DFT results

BCeCo₄ (space group P6/mmm)
functional: r2SCAN
B-site V_zz: -0.38 ×10²¹ V/m²
η_Q(B): 0.00
magnitude of e²qQ/h at the B site: 0.372 MHz
frequency of the uppermost B NQR line: 0.186 MHz

Na₂OSb₂Sc₂ (space group I4/mmm)
functional: r2SCAN
O-site V_zz: -2.21 ×10²¹ V/m²
η_Q(O): 0.00
magnitude of e²qQ/h at the O site: 1.37 MHz
frequency of the uppermost O NQR line: 0.410 MHz